We ran harmonic transition-state theory on optB88-vdW//rev-vdW-DF2 on the reaction Al(N(CH3)2)F2* → Al(N(CH3)2)F* + F* on Al-terminated D023-ZrAl3(110) (remark: the same calculation in rev-vdW-DF2 missed its lab check on barriers) and found that its decadic logarithm of the forward rate coefficient in s⁻¹ at 200 °C is 8.1, its decadic logarithm of the forward rate coefficient in s⁻¹ at 300 °C is 9.0, its decadic logarithm of the forward rate coefficient in s⁻¹ at 400 °C is 9.7, its log10 of the reverse rate constant in s⁻¹ at 300 °C, per site at unit coverages is 11.1 and its log10 γ at 300 °C, γ = reaction probability per gas-surface collision is 0.0.

We ran harmonic transition-state theory on r2SCAN+rVV10//rev-vdW-DF2 on O3(a) → O2(a) + O(a) on the Ru(10-15) surface with a preadsorbed oxygen density of 8.9 atoms/nm² (surface cell area 1.35 nm²) (remark: the same calculation in rev-vdW-DF2 missed its lab check on clean surfaces' barriers; an adsorbed state may be short-lived; it may split as it lands; the layer rearranges into a higher form than its reference, and a lower one may exist; the search may have missed a lower arrangement of the layer; the barrier may be far too high, as the top wasn't joined to the reactant; no saddle, as the path falls straight to the products) and found that its decadic logarithm of the forward rate coefficient in s⁻¹ at 200 °C is 8.8, its decadic logarithm of the forward rate coefficient in s⁻¹ at 300 °C is 9.6 and its decadic logarithm of the forward rate coefficient in s⁻¹ at 400 °C is 10.1.

When the reaction Ru(C6H6)(chd)* → Ru(chd)* + C6H6* on Al-terminated RuAl(100) precovered with 4.3 C2H5 per nm² (1.61 nm² cell, chd: 1,3-cyclohexadiene) is calculated with harmonic transition-state theory on optB88-vdW//rev-vdW-DF2 (remark: the same calculation in rev-vdW-DF2 missed its lab check on clean surfaces' barriers; the barrier may be too high, as the path starts above the reactants' lowest state; the saddle has no imaginary mode on a rigid slab; may be too fast, as any rise to the separated fragments isn't counted), the decadic logarithm of the forward rate coefficient in s⁻¹ at 200 °C is -7.3, the decadic logarithm of the forward rate coefficient in s⁻¹ at 300 °C is -4.0, the decadic logarithm of the forward rate coefficient in s⁻¹ at 400 °C is -1.7 and the log10 of the unblocked reaction probability per gas-surface encounter at 300 °C (no blocking by the layer) is -15.5.

We ran harmonic transition-state theory on optB88-vdW//rev-vdW-DF2 on CH3CHCH2* → CH3CHCH* + H* on Si-terminated CoSi2(111) with 16.1 Si/nm² preadsorbed (surface cell area 1.12 nm²) (remark: the same calculation in rev-vdW-DF2 missed its lab check on clean surfaces' barriers; the barrier may be too high, as the path starts above the reactants' lowest state) and found that its decadic logarithm of the forward rate coefficient in s⁻¹ at 200 °C is -2.0, its decadic logarithm of the forward rate coefficient in s⁻¹ at 300 °C is 0.9, its decadic logarithm of the forward rate coefficient in s⁻¹ at 400 °C is 2.9, its log10 of the reverse rate constant in s⁻¹ at 300 °C, per site at unit coverages is 0.6 and its log10 γ at 300 °C, γ = reaction probability per gas-surface collision is -6.9.

When the reaction Ti(CH3CH(CH3)O)* → Ti* + CH3CH(CH3)O* on Si/Ti-terminated C54-TiSi2(131) (axes a < b < c) is calculated with harmonic transition-state theory on rev-vdW-DF2 (remark: this method missed its lab check on barriers), the decadic logarithm of the forward rate coefficient in s⁻¹ at 200 °C is 5.5, the decadic logarithm of the forward rate coefficient in s⁻¹ at 300 °C is 6.8, the decadic logarithm of the forward rate coefficient in s⁻¹ at 400 °C is 7.7 and the log10 of the reverse rate constant in s⁻¹ at 300 °C, per site at unit coverages is 12.0.

We ran harmonic transition-state theory on RPBE//rev-vdW-DF2 on the reaction Rh(acac)(cod)* + H* → Rh(cod)* + Hacac* on Rh(211) precovered with 11.2 H per nm² (1.78 nm² cell, Hacac: acetylacetone (enol), acac: acetylacetonate, cod: 1,5-cyclooctadiene) (remark: the barrier may be too high, as the path starts above the reactants' lowest state; the barrier may be too low, as DFT didn't follow the whole path; DFT didn't follow the whole path; may be too fast, as any rise to the separated fragments isn't counted) and found that its log10 k_fwd (s⁻¹ per site, unit coverages) at 200 °C is 4.7, its log10 k_fwd (s⁻¹ per site, unit coverages) at 300 °C is 6.2 and its log10 k_fwd (s⁻¹ per site, unit coverages) at 400 °C is 7.2.

When the reaction Ir(CH2CH)(C2H4)(acac)* → Ir(CH2CH)(acac)* + C2H4* on Ir(100) (acac: acetylacetonate) is calculated with harmonic transition-state theory on rev-vdW-DF2 (remark: this method missed its lab check on barriers; DFT didn't follow the whole path), the decadic logarithm of the forward rate coefficient in s⁻¹ at 200 °C is 6.9, the decadic logarithm of the forward rate coefficient in s⁻¹ at 300 °C is 7.9, the decadic logarithm of the forward rate coefficient in s⁻¹ at 400 °C is 8.7 and the log10 of the reverse rate constant in s⁻¹ at 300 °C, per site at unit coverages is 6.9.

We ran harmonic transition-state theory on RPBE//rev-vdW-DF2 on Al(C2H5)I* → AlI* + C2H5* on the Al/Cu-terminated θ-CuAl2(101) surface and found that its decadic logarithm of the forward rate coefficient in s⁻¹ at 200 °C is 2.9, its decadic logarithm of the forward rate coefficient in s⁻¹ at 300 °C is 4.5, its decadic logarithm of the forward rate coefficient in s⁻¹ at 400 °C is 5.6 and its log10 of the reverse rate constant in s⁻¹ at 300 °C, per site at unit coverages is 4.5.

We ran harmonic transition-state theory on RPBE//rev-vdW-DF2 on the reaction Mo(N(CH3)2)4* + H* → Mo(N(CH3)2)3* + HN(CH3)2* on Mo(321) (remark: the barrier may be far too high, as the path may not begin at the reactant's lowest pose; only an estimate, as no saddle converged) and found that its log10 k_fwd (s⁻¹ per site, unit coverages) at 200 °C is 4.3, its log10 k_fwd (s⁻¹ per site, unit coverages) at 300 °C is 5.8, its log10 k_fwd (s⁻¹ per site, unit coverages) at 400 °C is 6.9 and its log10 of the reverse rate constant in s⁻¹ at 300 °C, per site at unit coverages is -5.1.

We ran harmonic transition-state theory on rev-vdW-DF2 on the reaction Al(CH3CH(CH2)CH3)(dmap)* → Al(CH3CH(CH2)CH3)* + dmap* on Al/Cu-terminated η2-CuAl(001) (axes b < c < a) (dmap: 1-dimethylamino-2-propoxide) (remark: this method missed its lab check on barriers; DFT didn't follow the whole path) and found that its decadic logarithm of the forward rate coefficient in s⁻¹ at 200 °C is -1.9, its decadic logarithm of the forward rate coefficient in s⁻¹ at 300 °C is 0.7, its decadic logarithm of the forward rate coefficient in s⁻¹ at 400 °C is 2.6 and its log10 of the reverse rate constant in s⁻¹ at 300 °C, per site at unit coverages is 3.9.

When the reaction HfH(cyclo[CCHCHCHCH])(NH)Cl* → HfH(NH)Cl* + cyclo[CCHCHCHCH]* on Hf/N-terminated HfN(100) is calculated with harmonic transition-state theory on optB88-vdW//rev-vdW-DF2 (remark: the same calculation in rev-vdW-DF2 missed its lab check on barriers; the saddle has no imaginary mode on a rigid slab; an earlier saddle may be higher), the decadic logarithm of the forward rate coefficient in s⁻¹ at 200 °C is 1.5, the decadic logarithm of the forward rate coefficient in s⁻¹ at 300 °C is 3.5, the decadic logarithm of the forward rate coefficient in s⁻¹ at 400 °C is 4.9 and the log10 of the reverse rate constant in s⁻¹ at 300 °C, per site at unit coverages is 12.0.

When MoF6* ⟶ MoF5* + F* on a 14.8 nm⁻² F-precovered, Si-terminated Mo3Si(110) surface (surface cell area 1.35 nm²) is calculated with harmonic transition-state theory on r2SCAN+rVV10//rev-vdW-DF2 (remark: the same calculation in rev-vdW-DF2 missed its lab check on clean surfaces' barriers; the surface itself rearranges; the layer has a lower arrangement that the search missed; the saddle has no imaginary mode on a rigid slab; the layer rearranges into a higher form than its reference, and a lower one may exist; may include a further rebuilding of the surface), the decadic logarithm of the forward rate coefficient in s⁻¹ at 200 °C is 9.5, the decadic logarithm of the forward rate coefficient in s⁻¹ at 300 °C is 10.0 and the decadic logarithm of the forward rate coefficient in s⁻¹ at 400 °C is 10.4.